Simulation summary

- Rb₂ZnTiO₄ (#82): r²SCAN formation energy -2.37 eV/atom
- KCuH₃ (#221): r²SCAN formation energy -0.01 eV/atom